First-principles data

| compound | system | functional | remark | trap depth E_c − E_t (+2/0) [eV] | E_c − E(+2/0), both charge states taken after any downhill hop [eV] |
|---|---|---|---|---|---|
| V_O + 2H defect complex in low-density amorphous InGaZnO4 (5.24 g cm⁻³) | avg. over sites | HSE06 (relaxed in HSE06) | a learned potential made the glass; not checked against measurements; the RPA puts such levels lower in energy | -0.31 | -0.17 |